Formula  System  Functional  Remark  ΔVm (> 0 if the migration barrier rises under compression) [Å³]  Strain derivative of the migration barrier for biaxial strain in the (001) plane (tensile positive) [meV/%]  Lowest (signed) strain coefficient of the migration energy among orientations, under uniaxial tension along [100] [meV/%]  Maximum strain derivative of the migration barrier over orientations, uniaxial stress along [100] (tensile strain positive) [meV/%]
ruthenium  Ru-vacancy-assisted migration of Ru-site Ta, path: the lowest for long-range travel  RPBE  a rival form or path lies close; the same calculation in PBEsol missed its lab check  3.1  -72  -61  27